DFT results

With r2SCAN, we obtain for the (001) face of La₂Hf₂O₇ [P2₁] (against: InP) a semilocal ionisation energy of 5.98 eV and a semilocal electron affinity of 1.15 eV. Calculations on the (010) surface of BiScO4 [Cmmm] with r2SCAN+rVV10 yield a semilocal ionisation energy of 7.77 eV and a semilocal electron affinity of 7.00 eV.